Computed values

MoSnSSe₃, sheet | GGA-PBE (remark: doubtful) | work function φ: 5.21 eV
carbon, sheet, +4.8% in-plane biaxial strain | HSE06 hybrid DFT (remark: doubtful) | work function φ: 4.68 eV
WReSe₄, sheet | WC | work function φ: 4.29 eV
ZnIn2S4, sheet, -2.4% biaxial strain in its plane | GGA-PBEsol (remark: doubtful) | work function φ: 4.23 eV
HfSeTe, sheet | GGA-PBEsol (remark: doubtful) | work function φ: 4.77 eV
CuSnO₂, sheet | PBE+D3(BJ) (remark: doubtful) | work function φ: 4.91 eV
HfPbTe₂Se₂, sheet, same cell size and shape as HfSnTe₂Se₂ | GGA-PBE (remark: doubtful) | work function φ: 5.29 eV
SnZrTaSe₆, sheet | SCAN | work function φ: 5.60 eV
MoSnS2Se2, sheet, on the lattice of ZrSnS2Se2 | GGA-PBEsol (remark: doubtful) | work function φ: 5.59 eV
NbWTe₄, sheet, in-plane uniaxial ε = +3%, ⊥ shortest lattice translation | GGA-PBE | work function φ: 4.92 eV
Fe₂PCl, sheet, uniaxial Δa/a_0 = +1%, with a the shortest lattice vector | GGA-PBEsol (remark: doubtful: the cells may differ in a second way, such as a distortion that only some of them made, so their differences needn't come from the stated change) | work function φ: 5.49 eV
MoReS₄, sheet, +1.6% in-plane biaxial strain | GGA-PBE | work function φ: 4.42 eV